First-principles data

Crystal & System & Functional & Remark & Elastic constant C$_{44}$ [GPa] & Elastic constant C$_{55}$ [GPa] & Elastic constant C$_{66}$ [GPa] \\
\hline
polar o-ZrO$_2$ with 12.5% of the cations replaced by Te & stress-free, one Zr$_{28}$Te$_4$O$_{64}$ SQS, monodomain, 1 = long axis, 3 = polarization direction with fluorite as the nonpolar reference & GGA-PBEsol & not checked against measurements & 81 & 84 & 104 \\
polar orthorhombic (Pca21) HfO2 with Zr on 25% of the cation sites, with the dopants filling adjacent cation planes in turn, normal to the polar phase's a axis & stress-free, Hf24Zr8O64 cell, single domain, axis 1 the long one and 3 along the polarization as counted from fluorite & r²SCAN & not checked against measurements & 95 & 92 & 134 \\
polar orthorhombic (Pca21) Hf0.5Zr0.5O2 with La on 12.5% of the cation sites, Ce on 6.25% of the cation sites and compensating vacancies on 3.12% of the O sites & stress-free, one quasi-random Hf13Zr13La4Ce2O62 cell, single domain, axis 1 the long one and 3 along the polarization as counted from fluorite & GGA-PBEsol & not checked against measurements; the polar phase is strongly distorted & 70 & 62 & 80 \\
polar orthorhombic (Pca21) HfO2 with La on 6.25% of the cation sites and compensating vacancies on 1.56% of the O sites & (111) film at +2% biaxial strain, one quasi-random Hf30La2O63 cell, single domain, axis 1 the long one and 3 along the polarization as counted from fluorite & GGA-PBEsol & not checked against measurements & 76 & 55 & 94 \\
ZrO$_2$ (polar orthorhombic, Pca2_1) with Ca on 3.12% of cation sites and O-site vacancies of which 1.56% of O sites are compensating and 3.12% uncompensated & stress-free, one Zr$_{31}$CaO$_{61}$ SQS, monodomain, 1 = long axis, 3 = polarization direction with fluorite as the nonpolar reference & LDA & not checked against measurements & 77 & 80 & 111 \\
vacancy-compensated Mg-doped Pca2₁ ZrO$_2$, Mg on 6.25% of cation sites and vacancies on 3.12% of O sites & single-domain (001) epitaxial film at +2% in-plane biaxial strain, single Zr$_{30}$Mg$_2$O$_{62}$ SQS, 1 ∥ long axis, 3 ∥ polarization defined relative to the fluorite phase & r2SCAN+rVV10 & not checked against measurements & 63 & 52 & 73 \\
polar orthorhombic (Pca21) ZrO2 with Gd on 12.5% of the cation sites and compensating vacancies on 3.12% of the O sites & (111) film at +2% biaxial strain, one quasi-random Zr28Gd4O62 cell, single domain, axis 1 the long one and 3 along the polarization as counted from fluorite & r²SCAN & not checked against measurements; the polar phase is strongly distorted; a more distorted form of the stress-free polar phase is lower & 54 & 23 & 66 \\
HfO$_2$ (polar orthorhombic, Pca2_1) co-doped with Gd on 6.25% and Si on 3.12% of cation sites, with charge-compensating vacancies on 1.56% of the O sublattice & stress-free, one Hf$_{29}$Gd$_2$SiO$_{63}$ SQS, monodomain, 1 = long axis, 3 = polarization direction with fluorite as the nonpolar reference & LDA & not checked against measurements & 73 & 73 & 118 \\
polar orthorhombic (Pca21) ZrO2 with In on 6.25% of the cation sites and Ta on 6.25% of the cation sites & stress-free, one quasi-random Zr28In2Ta2O64 cell, single domain, axis 1 the long one and 3 along the polarization as counted from fluorite & GGA-PBEsol & not checked against measurements & 80 & 80 & 116 \\
vacancy-compensated Nd-doped Pca2₁ HfO$_2$, Nd on 6.25% of cation sites and vacancies on 1.56% of O sites & stress-free, one Hf$_{30}$Nd$_2$O$_{63}$ SQS, monodomain, 1 = long axis, 3 = polarization direction with fluorite as the nonpolar reference & LDA & not checked against measurements & 90 & 88 & 124 \\
vacancy-compensated Sr-doped Pca2₁ Hf$_{0.5}$Zr$_{0.5}$O$_2$, Sr on 3.12% of cation sites and vacancies on 1.56% of O sites & single-domain (001) epitaxial film at 0% in-plane biaxial strain, single Zr$_{16}$Hf$_{15}$SrO$_{63}$ SQS, 1 ∥ long axis, 3 ∥ polarization defined relative to the fluorite phase & LDA & not checked against measurements & 88 & 89 & 122 \\
vacancy-compensated Gd-doped Pca2₁ HfO$_2$, Gd on 6.25% of cation sites and vacancies on 1.56% of O sites & single-domain (001) epitaxial film at -1% in-plane biaxial strain, single Hf$_{30}$Gd$_2$O$_{63}$ SQS, 1 ∥ long axis, 3 ∥ polarization defined relative to the fluorite phase & r2SCAN+rVV10 & not checked against measurements & 94 & 92 & 133 \\
Hf$_{0.5}$Zr$_{0.5}$O$_2$ (polar orthorhombic, Pca2_1) co-doped with Al on 6.25% and Y on 6.25% of cation sites, with charge-compensating vacancies on 3.12% of the O sublattice & stress-free, one Hf$_{14}$Zr$_{14}$Al$_2$Y$_2$O$_{62}$ SQS, monodomain, 1 = long axis, 3 = polarization direction with fluorite as the nonpolar reference & GGA-PBEsol & not checked against measurements & 57 & 51 & 94 \\
polar orthorhombic (Pca21) ZrO2 with Y on 6.25% of the cation sites and Nb on 6.25% of the cation sites & (001) film at 0% biaxial strain, one quasi-random Zr28Y2Nb2O64 cell, single domain, axis 1 the long one and 3 along the polarization as counted from fluorite & r²SCAN & not checked against measurements & 83 & 78 & 115 \\
vacancy-compensated B-doped Pca2₁ ZrO$_2$, B on 6.25% of cation sites and vacancies on 1.56% of O sites & stress-free, one Zr$_{30}$B$_2$O$_{63}$ SQS, monodomain, 1 = long axis, 3 = polarization direction with fluorite as the nonpolar reference & HSE & not checked against measurements & 74 & 71 & 104 \\
HfO$_2$ (polar orthorhombic, Pca2_1) co-doped with La on 6.25% and Sc on 6.25% of cation sites, with charge-compensating vacancies on 3.12% of the O sublattice & stress-free, one Hf$_{28}$La$_2$Sc$_2$O$_{62}$ SQS, monodomain, 1 = long axis, 3 = polarization direction with fluorite as the nonpolar reference & LDA & not checked against measurements & 86 & 81 & 112 \\
polar orthorhombic (Pca21) Hf0.5Zr0.5O2 with In on 12.5% of the cation sites and compensating vacancies on 3.12% of the O sites & stress-free, one quasi-random Hf14Zr14In4O62 cell, single domain, axis 1 the long one and 3 along the polarization as counted from fluorite & HSE & not checked against measurements & 73 & 49 & 89 \\
polar orthorhombic (Pca21) ZrO2 with Ca on 3.12% of the cation sites and compensating vacancies on 1.56% of the O sites & stress-free, one quasi-random Zr31CaO63 cell, single domain, axis 1 the long one and 3 along the polarization as counted from fluorite & LDA & not checked against measurements & 82 & 84 & 117 \\
polar orthorhombic (Pca21) Hf0.25Zr0.75O2 with Ce on 3.12% of the cation sites & stress-free, one quasi-random Zr24Hf7CeO64 cell, single domain, axis 1 the long one and 3 along the polarization as counted from fluorite & HSE & not checked against measurements & 90 & 82 & 122 \\
polar orthorhombic (Pca21) HfO2 with Ba on 9.38% of the cation sites and compensating vacancies on 4.69% of the O sites & stress-free, one quasi-random Hf29Ba3O61 cell, single domain, axis 1 the long one and 3 along the polarization as counted from fluorite & HSE & not checked against measurements; a more distorted form of the stress-free polar phase is lower & 78 & 61 & 94 \\
vacancy-compensated Ba-doped Pca2₁ ZrO$_2$, Ba on 6.25% of cation sites and vacancies on 3.12% of O sites & single-domain (111) epitaxial film at -2% in-plane biaxial strain, single Zr$_{30}$Ba$_2$O$_{62}$ SQS, 1 ∥ long axis, 3 ∥ polarization defined relative to the fluorite phase & GGA-PBEsol & not checked against measurements & 75 & 68 & 86 \\
vacancy-compensated La-doped Pca2₁ ZrO$_2$, La on 6.25% of cation sites and vacancies on 1.56% of O sites & single-domain (001) epitaxial film at -1% in-plane biaxial strain, single Zr$_{30}$La$_2$O$_{63}$ SQS, 1 ∥ long axis, 3 ∥ polarization defined relative to the fluorite phase & r²SCAN & not checked against measurements & 82 & 77 & 112 \\
polar orthorhombic (Pca21) HfO2 with Y on 6.25% of the cation sites and compensating vacancies on 1.56% of the O sites & stress-free, one quasi-random Hf30Y2O63 cell, single domain, axis 1 the long one and 3 along the polarization as counted from fluorite & HSE & not checked against measurements & 92 & 79 & 120 \\
polar orthorhombic (Pca21) Hf0.5Zr0.5O2 with N on 9.38% of the anion sites and compensating vacancies on 4.69% of the O sites & stress-free, one quasi-random Hf16Zr16O55N6 cell, single domain, axis 1 the long one and 3 along the polarization as counted from fluorite & HSE & not checked against measurements; the polar phase is strongly distorted; a more distorted form of the stress-free polar phase is lower & 74 & 69 & 100 \\
polar orthorhombic (Pca21) ZrO2 with Ba on 3.12% of the cation sites and compensating vacancies on 1.56% of the O sites & (001) film at +2% biaxial strain, one quasi-random Zr31BaO63 cell, single domain, axis 1 the long one and 3 along the polarization as counted from fluorite & r²SCAN & not checked against measurements & 75 & 50 & 82 \\
vacancy-compensated Fe-doped Pca2₁ ZrO$_2$, Fe on 6.25% of cation sites and vacancies on 1.56% of O sites & stress-free, one Zr$_{30}$Fe$_2$O$_{63}$ SQS, monodomain, 1 = long axis, 3 = polarization direction with fluorite as the nonpolar reference & r2SCAN+rVV10 & not checked against measurements & 75 & 72 & 107 \\
vacancy-compensated Bi-doped Pca2₁ ZrO$_2$, Bi on 6.25% of cation sites and vacancies on 1.56% of O sites & stress-free, one Zr$_{30}$Bi$_2$O$_{63}$ SQS, monodomain, 1 = long axis, 3 = polarization direction with fluorite as the nonpolar reference & GGA-PBEsol & not checked against measurements & 77 & 74 & 105 \\
polar o-ZrO$_2$ (Pca21) with 12.5% Y on the cation sublattice in adjacent-site clusters and 3.12% compensating vacancies on the O sublattice & unstressed Zr$_{28}$Y$_4$O$_{62}$ supercell, single-domain, long axis labelled 1, positive 3 along the polarization relative to the fluorite parent phase & HSE & not checked against measurements; the polar phase is strongly distorted & 70 & 58 & 87 \\
polar orthorhombic (Pca21) Hf0.5Zr0.5O2 with Mg on 3.12% of the cation sites and compensating vacancies on 1.56% of the O sites & stress-free, one quasi-random Zr16Hf15MgO63 cell, single domain, axis 1 the long one and 3 along the polarization as counted from fluorite & r2SCAN+rVV10 & not checked against measurements & 86 & 85 & 122 \\
vacancy-compensated Sr-doped Pca2₁ HfO$_2$, Sr on 6.25% of cation sites and vacancies on 3.12% of O sites & single-domain (001) epitaxial film at -2% in-plane biaxial strain, single Hf$_{30}$Sr$_2$O$_{62}$ SQS, 1 ∥ long axis, 3 ∥ polarization defined relative to the fluorite phase & r2SCAN+rVV10 & not checked against measurements & 96 & 93 & 127 \\
vacancy-compensated Ga-doped Pca2₁ Hf$_{0.5}$Zr$_{0.5}$O$_2$, Ga on 6.25% of cation sites and vacancies on 1.56% of O sites & single-domain (111) epitaxial film at -1% in-plane biaxial strain, single Hf$_{15}$Zr$_{15}$Ga$_2$O$_{63}$ SQS, 1 ∥ long axis, 3 ∥ polarization defined relative to the fluorite phase & r2SCAN+rVV10 & not checked against measurements & 77 & 65 & 107 \\
polar orthorhombic (Pca21) ZrO2 with Sc on 6.25% of the cation sites and compensating vacancies on 1.56% of the O sites & (001) film at -2% biaxial strain, one quasi-random Zr30Sc2O63 cell, single domain, axis 1 the long one and 3 along the polarization as counted from fluorite & LDA & not checked against measurements & 79 & 93 & 132 \\